First-principles data

## BaLaGaO4 (space group P212121, #19), at 600 kelvin
r2SCAN results
lattice thermal conductivity κL in the a direction: 1.3 W/(m K)
κL along b: 1.3 W/(m K)
lattice thermal conductivity along the c axis: 1.4 W/(m K)

## MgNiFe4O8 (space group C2/m, #12), at 300 kelvin
r2SCAN+U results
3rd-order/2nd-order force ratio in percent for thermal displacements with classical statistics: 17
percent 4-phonon contribution to τ⁻¹ of heat-carrying phonons: 3
Wigner coherence term as a percentage of total κL: 2

## BaMgSiS4 (space group P21/m, #11)
r2SCAN results
low-frequency dielectric constant: 14.4

## LiReO2F4 (space group P-421m, #113), conduction electrons
HSE06 with spin–orbit coupling results
remark: The electrons are so heavy that they may hop rather than move in bands, which the calculation assumes
maximum PF/τ at 300 K: 8.1 ×10¹⁰ W/(m K² s)
maximum PF/τ at 600 K: 9.6 ×10¹⁰ W/(m K² s)
maximum PF/τ at 900 K: 9.5 ×10¹⁰ W/(m K² s)